DFT results

Calculations on the reaction SiH2I2(g) → SiH2I* + I* (dissociative adsorption) at the two atoms of one dimer (bare Si and bare Si) on Si(001)-(2×1):Cl surface, apart from the reacting sites (periodic surface cell, 2.36 nm²) with HSE06-D3(BJ)//r2SCAN+rVV10 (remark: not checked against measurements) yield an adsorption energy before reaction (negative if bound) of -1.24 eV and a reaction energy (from the separated reactants to the product) of -2.81 eV. Calculations on monoclinic HfO2 (P21/c) missing 6.25% of its O atoms, with the resulting vacancies uncompensated (no external stress, supercell composition Hf32O60) with DFT (PBEsol) (remark: not checked against measurements) yield a mean static permittivity (at fixed strain) of 18.9, a mean optical permittivity of 5.97, a lowest principal static permittivity (at fixed strain) of 15.0, a middle principal static permittivity (at fixed strain) of 19.7 and a highest principal static permittivity (at fixed strain) of 21.9. With r2SCAN meta-GGA, we obtain for B substituting for Si next to C substituting for N in β-Si3N4 (charge 0, on the N site with 3 Si at 1.73 Å, atom: C with 1 B at 1.75 Å, 1 N at 1.87 Å and 2 Si at 1.89 Å, part of the defect) a Bader charge of C (ground state) of -1.66 e. With r2SCAN on r2SCAN+rVV10 geometries, we obtain for a C atom (bonded to O and 2 C, and to Co of the surface) of intact adsorbed hexafluoroacetylacetone (enol) on clean CoSi2(111) surface with Si–Co–Si trilayer termination (adsorbed at an areal density of 0.91/nm²) a Bader charge of C (ground state) of 0.39 e, a Bader charge of C (with the core hole, counting its charge) of -0.59 e and an adsorbate's gain of Bader electrons with the core hole (which overstates the charge transfer) of 0.79. Calculations on wurtzite-type AlN substituted with zinc on 6.25% of the cation sites and compensating nitrogen vacancies on 2.08% of the nitrogen sites (fully relaxed Al45Zn3N47 supercell, one special quasi-random structure) with DFT (PBEsol) yield a static permittivity perpendicular to c (at fixed strain) of 8.48 and a static permittivity along c (at fixed strain) of 10.29. Calculations on the gas-phase dissociative ionization e⁻ + SiBr3I → SiBr2I + Br⁺ + 2 e⁻ with CCSD(T)//ωB97X-D3(BJ) (remark: not checked against measurements) yield a thermochemical threshold energy at 0 K of 15.35 eV. With r2SCAN+rVV10, we obtain for H2 adsorbed on bare Pt(111) surface (simulation cell cross-section 1.07 nm²) (remark: its electronic state is in doubt) a change in the cell's dipole moment on adsorption (positive if its positive end points outward) of 0.04 e Å, a change in work function on adsorption of -0.06 eV, a zero-point correction to the adsorption energy of 0.02 eV and a harmonic entropy of adsorption (250 °C, 1 bar) of -40 J/(mol K). Calculations on the gas-phase dissociation NMe3 → CH2NMe2 + H (parent molecule: trimethylamine) with CCSD(T)//ωB97X-D3(BJ) (remark: not checked against measurements) yield a bond dissociation energy at 0 K of 3.92 eV. With r2SCAN+rVV10, we obtain for Pt on N's site in free-standing monolayer h-BN (remark: depends on the cell's size; a lower bound, as the guest's own compounds aren't counted; not checked against measurements) a formation energy when neutral (B-rich, with Pt from fcc Pt) of 3.94 eV and a formation energy when neutral (N-rich, with Pt from fcc Pt) of 6.63 eV. With PBEsol on HSE06 geometries, we obtain for Sb substituting for Zn in ZnO (charge +2, spin 1/2, about C3v symmetry, nucleus: O with 1 Sb at 1.99 Å and 3 Zn at 2.09 Å, 1.99 Å from the atom with the most spin) (remark: this charge is never the stable one) an isotropic ¹⁷O hyperfine coupling a of -86.1 MHz, an axial ¹⁷O hyperfine coupling b (A∥ = a + 2b) of -16.2 MHz, a quadrupole coupling eQVzz/h of ¹⁷O of -3.77 MHz and a net spin on the atom (in its Voronoi cell) of 0.105 electrons. Calculations on tetragonal (P42/nmc) HfO2 with Te on 3.12% of the cation sites (stress-free, one quasi-random Hf31TeO64 cell) with HSE06 on r2SCAN+rVV10 geometries (remark: not checked against measurements) yield a highest filled level relative to the polar Pca21 phase's (aligned at the anions) of -0.14 eV and a lowest empty level relative to the polar Pca21 phase's (aligned at the anions) of 0.21 eV. Calculations on reacted SiH4 (split into SiH2 (on Cu) and 2 × H (on Cu)) on pristine Cu(100) (adsorbed at an areal density of 0.99/nm²) with r2SCAN on r2SCAN+rVV10 geometries (remark: other products may be lower) yield a work function with the adsorbate of 4.59 eV. Calculations on an adsorbed aluminum cluster of 5 atoms on clean GaN(10-10) (most stable structure located, not reacted with the substrate) with rev-vdW-DF2 (remark: the same calculation in r2SCAN+rVV10 missed its lab check) yield a binding energy per atom against isolated adatoms (positive if bound) of 0.62 eV, an energy per atom relative to the bulk metal of -0.17 eV, a binding energy per atom against free atoms (positive if bound) of 3.52 eV and an energy to split into adsorbed clusters of 3 and 2 atoms of 1.36 eV. With r2SCAN+rVV10//rev-vdW-DF2, we obtain for Al(CH3)I2 adsorbed on Al-terminated γ-TiAl(110) (remark: the same calculation in rev-vdW-DF2 missed its lab check; some starts fell apart, so it may be short-lived; the slab's lower magnetic state isn't used) an adsorption energy (negative if bound) of -2.03 eV and a formation energy (against Al(s), CH4(g), HI(g) and H2(g)) of -3.35 eV. Calculations on the gas-phase dissociative ionization e⁻ + TiCl(OMe)2 → TiCl(OMe) + OCH3⁺ (rearranged) + 2 e⁻ with r2SCAN-D4//ωB97X-D3(BJ) (remark: not checked against measurements) yield a thermochemical threshold energy at 0 K of 12.00 eV. Calculations on a surface N atom (bonded to 3 H and Al; donating an H bond to Br, donating 2 H bonds to N; 0.1 Å below the adsorbate-free surface's top heavy atom) beside reacted HBr (split into Br (with no bond to the surface) and H (on N)) on AlN(0001) with three NH2 and one NH3 per four outermost Al atoms, one on each (adsorbed at an areal density of 1.00/nm²) with r2SCAN+rVV10 (remark: the slab has an unscreened polarization field; other products may be lower) yield a shortest bond length N-H of 1.02 Å, a longest bond length N-H of 1.05 Å, a bond length N-Al of 1.92 Å, a shortest hydrogen-bond length from H to its acceptor (donated to N) of 1.80 Å and a hydrogen-bond length from H to its acceptor (donated to Br) of 2.17 Å. With ωB97M-V//ωB97X-D3(BJ), we obtain for the gas-phase dissociation In(OMe)⁻ → In⁻ + OCH3 (remark: not checked against measurements; an atom's spin-orbit lowering may be too small; more diffuse functions might bind the anion more) a dissociation energy at 0 K of 3.22 eV. With rev-vdW-DF2, we obtain for the surface reaction CH3C(O)CHCHC(CC)CC* + O* ⟶ CH2C(O)CHCHC(CC)CC* + OH* on the Ru(10-11) slab (remark: this method missed its lab check; the barrier may be too low, as DFT didn't follow the whole path; the barrier may be far too high, as the path may not begin at the reactant's lowest pose) an activation barrier from the separately adsorbed reactants of 1.32 eV. With HSE06 hybrid DFT, we obtain for In substituting for Li in ferroelectric LiNbO3 an emission width at 300 K (hole capture at charge +1) of 0.53 eV. Calculations on a W atom (bonded to 9 W at 2.58 to 3.44 Å and 1 Zr at 3.10 Å; in the electrode's outer plane that the polarization points away from) in a stack of W(001)/o-Hf0.5Zr0.5O2/W(001) capacitor with r2SCAN ΔSCF (remark: atoms' shifts narrowly missed their lab check; one small model of the interface) yield a core-level W 4f7/2 binding energy (from the Fermi level, calibrated to one measured line) of 30.67 eV and a core-level W 4f binding-energy shift (relative to the mean line inside the electrode) of -0.29 eV. Calculations on an O atom (bonded to 2 In and 2 Zn at 1.94 to 2.25 Å) in amorphous multicomponent oxide with In, Ga and Zn cations in a mole ratio of 2:1:1 (undefected host, quenched structure no. 6) with HSE06 on r2SCAN geometries (remark: such values missed their lab check; a learned potential made the glass) yield a quadrupole coupling C_Q of ¹⁷O of 2.18 MHz. Calculations on polar orthorhombic Hf0.5Zr0.5O2 with Ce substituting for 6.25% of the cations (ε_xx = ε_yy = -1% referred to the polar phase's (001) plane, this phase's own lowest-energy orientation, one SQS realization, Hf15Zr15Ce2O64) with HSE06 on r2SCAN+rVV10 geometries (remark: not checked against measurements) yield a highest filled level relative to the polar Pca21 film's (aligned at the anions) of 0.00 eV and a lowest empty level relative to the polar Pca21 film's (aligned at the anions) of 0.00 eV. Calculations on CH3CH2CH2CH3 adsorbed on C49 TiSi2(021) with Si termination (a < c < b setting) with r2SCAN+rVV10//rev-vdW-DF2 (remark: the same calculation in rev-vdW-DF2 missed its lab check) yield an adsorption energy (negative if bound) of -0.35 eV and a formation energy (against CH4(g) and H2(g)) of 1.86 eV. With B2GP-PLYP-D3(BJ)//ωB97X-D3(BJ), we obtain for the gas-phase dissociative ionization e⁻ + TaF5(thf) → TaF4(thf) + F⁺ + 2 e⁻ (thf: tetrahydrofuran) (remark: not checked against measurements) a thermochemical threshold energy at 0 K of 23.77 eV.